Task: estimate the r²SCAN+rVV10 result for Be1 Cs4 P2 in #166.
Answer: net moment 0.00 μB per atom

Q: What does r²SCAN+rVV10 give for Cs2 O3 Ti1 in #64?
A: The net moment is 0.00 μB per atom.

Task: estimate the GGA-PBEsol result for N4 O1 Ti5 in #87.
Answer: net moment 0.00 μB per atom

Q: What does HSE06 give for In1 La1 O3 in #161?
A: The net moment is 0.00 μB per atom.

Task: estimate the r²SCAN+rVV10 result for Be1 F6 Ge2 in #5.
Answer: net moment 0.00 μB per atom

Q: What does r²SCAN+rVV10 give for Cl4 I2 K2 Te1 in #87?
A: The net moment is 0.00 μB per atom.

Q: What does r²SCAN give for Cu1 Ir1 Sn2 Ti2 in #122?
A: The net moment is 0.00 μB per atom.

Q: What does r²SCAN give for NaZrO(BO3) in Pnma?
A: The net moment is 0.00 μB per atom.

Task: estimate the r²SCAN result for gamma-LiAlO2.
Answer: net moment 0.00 μB per atom

Q: What does GGA-PBEsol give for H3 Li2 Rh1 in #71?
A: The net moment is 0.00 μB per atom.

Q: What does HSE06 give for Ag1 Bi1 Te2 in #166?
A: The net moment is 0.00 μB per atom.

Q: What does r²SCAN give for Ca1 Hg1 In2 in #63?
A: The net moment is 0.00 μB per atom.

Task: estimate the r²SCAN result for Hf2 Lu1 Rh2 Sb3 in #156.
Answer: net moment 0.00 μB per atom

Q: What does HSE06+D3 give for K2CaGe2Te2O12 in C2/m?
A: The net moment is 0.00 μB per atom.

Task: estimate the r²SCAN result for Co1 Y3 in #62.
Answer: net moment 0.00 μB per atom

Q: What does r²SCAN give for Ag1 F1 in #194?
A: The net moment is 0.00 μB per atom.

Q: What does r²SCAN give for Tc3Si2 in I4/mmm?
A: The net moment is 0.00 μB per atom.

Measurements on Fe3Al (Fm-3m) find a saturation moment per atom of 1.3 μB.
Q: What does r²SCAN give for D03-ordered Fe3Al?
A: The net moment is 1.86 μB per atom.

Task: estimate the r²SCAN result for Sc2Se3 in R-3m.
Answer: net moment 0.00 μB per atom

Q: What does r²SCAN+rVV10 give for Sr5Sn3 in I4/mcm?
A: The net moment is 0.00 μB per atom.

Q: What does r²SCAN+rVV10 give for rhombohedral BiI3?
A: The net moment is 0.00 μB per atom.

Task: estimate the r²SCAN+rVV10 result for Ge3 Os1 Ru1 in #30.
Answer: net moment 0.00 μB per atom

Q: What does r²SCAN+rVV10 give for Se4 Sn1 Sr2 in #40?
A: The net moment is 0.00 μB per atom.

Q: What does r²SCAN give for LiSc2Be6P6 in P-31m?
A: The net moment is 0.00 μB per atom.